Simulation summary

Q: What does r2SCAN meta-GGA give for VRhIrPt (space group Pmmm)?
A: The formation energy from the elements is -0.48 eV per atom.

Task: estimate the r2SCAN meta-GGA result for B4HfTa (space group Immm).
Answer: formation energy from the elements -0.88 eV per atom

Task: estimate the r2SCAN meta-GGA result for CuNi4 (space group I4/m).
Answer: formation energy from the elements 0.04 eV per atom

Task: estimate the r2SCAN meta-GGA result for GaNi2Zn (space group P4/mmm).
Answer: formation energy from the elements -0.32 eV per atom

Task: estimate the r2SCAN meta-GGA result for SrCa2ZnF8 (space group P2/m).
Answer: formation energy from the elements -3.76 eV per atom

Task: estimate the r2SCAN meta-GGA result for Al3Au4La2Sc (space group P-4m2).
Answer: formation energy from the elements -0.80 eV per atom

Task: estimate the r2SCAN meta-GGA result for Mg5Sb4 (space group Cmce).
Answer: formation energy from the elements -0.32 eV per atom

Task: estimate the r2SCAN meta-GGA result for Ti4MnIr (space group P4/mmm).
Answer: formation energy from the elements -0.39 eV per atom